First-principles data

## all-amorphous SiO2-on-InGaZnO4 stack, O vacancy with added F (charge +1; 1.3 Å into the amorphous InGaZnO4 from the interface; nearest its centre are F at 0.0 Å, Ga at 1.9 Å and In at 2.2 Å) in a stack
PBEsol on HSE06 geometries results
remark: atoms' shifts narrowly missed their lab check; one small model of the interface; includes a wider rearrangement of the stack
initial-state Ga 2p BE with the defect minus that without it, for one atom 1.9 Å from the defect center: 0.55 eV
initial-state In 3d BE with the defect minus that without it, for one atom 2.2 Å from the defect center: 0.43 eV
defect-induced ΔEB(O 1s) (initial state, one atom 2.8 Å from the defect center, lower of 2 distinct values there): -0.02 eV
initial-state O 1s core-level shift (CLS) in binding energy due to the defect for a single atom at 2.8 Å from its centre (higher in value of 2 inequivalent sites there): 0.23 eV
defect-induced ΔEB(O 1s) (initial state, one atom 2.9 Å from the defect center, lower of 2 distinct values there): 0.30 eV
initial-state O 1s core-level shift (CLS) in binding energy due to the defect for a single atom at 2.9 Å from its centre (higher in value of 2 inequivalent sites there): 0.82 eV

## the gas-phase dissociative electron attachment e⁻ + ZnEt2(NMe3) → ZnEt(NMe3)⁻ (as loosely held pieces) + C2H5
ωB97M-V//ωB97X-D3(BJ) results
remark: not checked against measurements
Eth (thermochemical, 0 K): 2.32 eV

## MoO(NH)Cl bound to the (001) face of β-Mo2N terminated by both molybdenum and nitrogen
rev-vdW-DF2 results
q_ads (Bader): -1.06 e
work function change upon adsorption at one adsorbate per 1.08 nm²: 0.04 eV
harmonic ν_max of the adsorbate: 3336 1/cm

## hydroxylated β-Ga2O3(010), with 5.8 terminal OH and 5.8 bridging OH per nm², O atom (in ClMoO2; bonded to Mo, and to Ga of the surface; accepting an H bond from O) of the adsorbed product of the step O-H* + MoO2Cl2 → O-MoO2Cl* + HCl, coverage 0.73 per nm²
r2SCAN+rVV10 results
remark: the product may have lower forms
bonded O–Mo distance: 1.74 Å
length of the O-Ga bond to the substrate: 2.22 Å
H-bond distance as acceptor, measured to the H on the donor O: 2.11 Å
height h above the top non-H atom of the adsorbate-free slab: -0.3 Å

## O-deficient, Y-doped monoclinic Hf0.5Zr0.5O2 (P21/c), 6.25% of cation sites holding Y and 1.56% of O sites empty for charge neutrality, in-plane lattice fixed to the polar phase's (111) plane at 0% biaxial strain, most stable orientation of this phase, one Hf15Zr15Y2O63 special quasirandom structure
PBEsol results
remark: not checked against measurements; the monoclinic phase is strongly distorted
total energy relative to the ferroelectric orthorhombic (Pca2_1) film: 34.6 meV per formula unit

## hexagonal MoP (P-6m2), freestanding 1.75-nm-thick (0001)-oriented thin film, conduction along [1-100] at 300 K, ordered array of 5.5 oxygen adatoms per nm² on the upper face of 11 atomic layers ending in molybdenum on both sides
PBEsol on rescaled r2SCAN geometries results
remark: not checked against measurements
ballistic-limit G/W: 12.6 G₀/nm
Sharvin conductance per unit area: 0.562 ×10¹⁵ S/m²
per-area ballistic conductance ratio (G/A)/(G/A)_bulk: 0.907
σ/σ_bulk in the constant relaxation time approximation with τ = τ_bulk: 0.572
ballistic conductance ratio G/G_clean (same crystallographic direction): 0.889

## tetragonal (P42/nmc) ZrO2 with uncompensated vacancies on 1.56% of the O sites, clamped to the polar phase's (001) plane at 0% biaxial strain, in its own lowest orientation, Zr32O63 cell
r2SCAN+rVV10 results
remark: not checked against measurements
shortest edge length of the pseudo-cubic unit cell: 5.061 Å
intermediate pseudocubic lattice parameter: 5.074 Å
longest pseudocubic axis: 5.270 Å

## amorphous InGaZnO4 containing an H_i defect, q = -1, hydroxyl, d(O–Zn) = 2.08, 2.16 Å, d(O–In) = 2.11 Å, d(H···O) = 1.61 Å to the next O
r2SCAN results
remark: a learned potential made the glass; this method's wavenumbers just missed their lab check
harmonic O-H stretching frequency: 2926 1/cm
O-H bond length: 1.006 Å
H Bader charge: 0.62 e

## wz-AlN with a cation-site Sc concentration of 50%, zero stress, single Al24Sc24N48 SQS, homogeneous polarization switching via the nonpolar h-BN-like phase
HSE06 on r2SCAN+rVV10 geometries results
calculated bandgap energy (at the transition state): 2.41 eV

## gallium zinc oxide (amorphous, 2 Ga per 1 Zn), Zn atom (bonded to 4 O; 3.70 Å from the defect) at interstitial H (charge -1; as H on metal; nearest metals Ga at 1.6 Å, Ga at 2.1 Å, Ga at 2.9 Å, Zn at 3.1 Å and Zn at 3.2 Å)
r2SCAN results
remark: not checked against measurements; a learned potential made the glass; usually not the lowest form at this charge; includes a lasting rearrangement of the glass; without the cell's charged background, about 0.2 eV higher per unit of positive charge; with the core hole its sign may differ
initial-state contribution to the Zn 1s binding energy shift from the average over Zn atoms in the defect-free film: -0.37 eV
Zn 1s binding energy shift without final-state effects, relative to the same atom in the absence of the defect: -0.08 eV

## single Ir atom on free-standing ML 1H-MoS2 with an in-plane S divacancy, both vacancies in the top face at adjacent sites
r2SCAN+rVV10 results
remark: this method missed its lab check
adsorption energy at the most stable site, relative to the isolated atom (positive = bound): 5.65 eV
energy of the Ir atom at its global minimum site, bulk Ir as reference: 1.94 eV
energy relative to an adatom on the pristine sheet at its deepest site: -2.45 eV

## C2H2* → 2 CH* on Si-precovered Ir(111) (16.5 Si/nm²), periodic surface cell of 1.03 square nanometres
harmonic transition-state theory on r2SCAN+rVV10//rev-vdW-DF2 results
remark: the same calculation in rev-vdW-DF2 missed its lab check on clean surfaces' barriers; the surface itself rearranges; the layer rearranges into a lower form than its reference; the layer has a lower arrangement that the search missed; the layer is metastable
log10(k_rev/s⁻¹) at 300 °C, per site at unit coverages: -15.1